Simulation summary

According to r2SCAN, Na substituting for Hf in HfTiN2 (P4/mmm) (1 in 8) has an electronic DOS in a window of about ±0.4 eV centered on the Fermi energy of 0.380 states/eV per atom. According to LAK, the sodium bismuth sulfide(112̄0) surface (R3̄m, no. 166) (t_film = 8.0 Å) has a valence band maximum below the vacuum level of 5.0 eV. According to PBE, neutral tin on the copper site (Sn_Cu) in CuAlSnO₄ (copper aluminum tin oxide) (Imma, no. 74) (28-site supercell) (remark: doubtful) has an electronic DOS in a window of about ±0.4 eV centered on the Fermi energy of 0.244 states/eV per atom. According to MACE-MPA-0 (machine-learned potential), HfTi2N3 (P2/m) has a Debye temperature ΘD from the average sound velocity of 624.5 K. At the SevenNet-0 (machine-learned potential) level, the neutral hafnium vacancy (V_Hf) in ordered Hf₀.₂₅Zr₀.₇₅O₂ (P4̄m2, no. 115) (48-atom cell, chemical potentials of the pure elements) shows an E_f of 16.0 eV. According to PBEsol, silver aluminium telluride (I4̄2d, no. 122) has a formation energy per atom of -0.3 eV per atom. According to PBEsol, the intermetallic Na₂Au(1 0 1) surface (I4/mcm, no. 140) (t_film = 11.0 Å) has an electronic DOS in a window of about ±0.2 eV centered on the Fermi energy of 0.311 states/eV per atom. At the LDA level, the anti-CdI2-type dititanium oxide(101̄0) surface (t_film = 10.3 Å) shows an electronic DOS in a window of about ±0.2 eV centered on the Fermi energy of 1.146 states/eV per atom. According to PBEsol, the (0 0 1) facet of KVSe₂ (potassium vanadium selenide) (C2/c, no. 15) (t_film = 10.4 Å) has an electronic DOS in a window of about ±0.2 eV centered on the Fermi energy of 0.863 states/eV per atom. According to PBE, Fe₂ScIn₃S₈ (iron scandium indium sulfide) (R3̄m, no. 166) has a volume of 21 Å³ per atom. According to r2SCAN, the neutral carbon vacancy (V_C) in C1 Hf1 N2 Ti2 (P3m1, no. 156) (24-site supercell) has an electronic DOS in a window of about ±0.4 eV centered on the Fermi energy of 0.354 states/eV per atom. At the PBE level, chromium monotelluride (Fm3̄m, no. 225) shows a magnetic moment per atom of 2.0 μ_B/atom. When CrTe (P63/mmc) is measured, the saturation moment per atom is 1.2 μB. According to PBE+D3(BJ), clinocervantite (antimony(III,V) oxide) (remark: doubtful: it includes the strain energy of another functional's geometry) has a formation energy per atom of -1.4 eV per atom. As measured, Sb2O4 (phase not stated) has a formation enthalpy of -908 kJ/mol (298 K). According to r²SCAN+D3(BJ), the Ga1 Li2 P1 Te1(1 1 0) surface (P4/mmm, no. 123) (t_film = 5.0 Å) (remark: doubtful) has an E_vac − EF of 5.1 eV. At the r2SCAN level, a silicon atom occupying an aluminum lattice site (Si_Al) in ordered Sc₀.₅Al₀.₅N (R3̄m, no. 166) (substituted fraction x = 1/8) shows an a of 3.013 Å, a lattice parameter c of 29.77 Å, an avg. dopant–NN distance (6 neighbors) of 2.002 Å and a relative change in volume per atom of -0.953 %. According to rev-vdW-DF2, neutral molybdenum on the sulfur site (Mo_S) (next to 2 Mo and 1 Re) in Mo₂VReS₈ (molybdenum vanadium rhenium sulfide) (Pmm2, no. 25) (24-atom cell, chemical potentials of the pure elements) has an E_f of 2.8 eV.